{"formula": "KAlC", "sg": "P63/mmc", "xc": "r2SCAN meta-GGA", "density [g/cm³]": 2.37, "cohesive energy [eV/atom]": 3.79}
{"formula": "GdIr3", "sg": "R-3m", "xc": "r2SCAN meta-GGA", "density [g/cm³]": 17.21, "energy above competing phases [meV/atom]": 14, "cohesive energy [eV/atom]": 6.96, "states at Fermi level [per eV per atom]": 0.90}
{"formula": "FeVF6", "sg": "R-3", "xc": "r2SCAN+U", "density [g/cm³]": 3.67, "energy above competing phases [meV/atom]": 1}
{"formula": "Yb2Ni2O7", "sg": "Fd-3m", "xc": "r2SCAN+U", "density [g/cm³]": 8.35, "energy above competing phases [meV/atom]": 24}
{"formula": "Li4AsI", "sg": "I41/amd", "case": "no spin", "xc": "r2SCAN meta-GGA", "density [g/cm³]": 2.96, "cohesive energy [eV/atom]": 2.71}
{"formula": "BaZn2(PO4)2", "sg": "P321", "case": "NM calculation", "xc": "r2SCAN meta-GGA", "density [g/cm³]": 3.85, "cohesive energy [eV/atom]": 5.15}
{"formula": "yavapaiite (KFe(SO4)2)", "xc": "r2SCAN meta-GGA", "density [g/cm³]": 2.88, "cohesive energy [eV/atom]": 4.54, "experiment": "density = 2.891 g/cm³ (yavapaiite, calculated from the cell, X-ray cell)"}
{"formula": "RbBiS2", "sg": "R-3m", "xc": "r2SCAN+rVV10", "density [g/cm³]": 5.25, "cohesive energy [eV/atom]": 3.32}